Calculated properties

A surface Si atom (bonded to 3 Si, and to C of the adsorbate; 2.0 Å below the adsorbate-free surface's top heavy atom) beside reacted AlMe2Cl (split into CH3AlBrCl (with Br from the slab, with no bond to the surface) and CH3 (on Si)) on Br/Si(100)-(2×1) (1 ML, one Br per dimer atom) (adsorbate coverage of 0.85 per nm²) was studied in r2SCAN on r2SCAN+rVV10 geometries (remark: other products may be lower), where its Si Bader charge (ground state) equals 0.99 e and its Bader charge of Si with the core hole (hole charge included) equals -0.62 e.
Within DFT (r2SCAN), F on C's site next to a vacancy of Si in 4H-SiC in P63mc (4H polytype, charge -3, on the Si site with 4 C at 1.88 to 1.89 Å and the C site with 4 Si at 1.88 to 1.90 Å) is found to have a QTAIM charge of a single Si atom 2.9 Å away from the defect centre of 2.74 e, a q_Bader(C) averaged over 2 atoms 3.1 Å from the defect center of -2.76 e, a q_Bader(Si) averaged over 2 atoms 3.1 Å from the defect center of 2.73 e, a QTAIM charge of a single Si atom 3.5 Å away from the defect centre of 2.74 e, a q_Bader(Si) averaged over 2 atoms 3.6 Å from the defect center of 2.75 e and a QTAIM charge of a single Si atom 3.8 Å away from the defect centre of 2.74 e.